* ordered InTe0.5Se0.5 [Fmmm]: vdW-DF-cx cell volume per atom 30.1 A^3/atom
* NiRu2 [Pnma]: vdW-DF-C09 computed E_gap 0.00 eV
* Pd2Si [I4/mmm], +2.25% [100]/[001] shear strain: LDA (remark: doubtful) average Fermi velocity 7.649 10⁵ m/s
* AsB4P3 [I-42m], -3% [001] uniaxial strain, lateral dimensions fixed: AM05 computed lowest direct bandgap 0.847 eV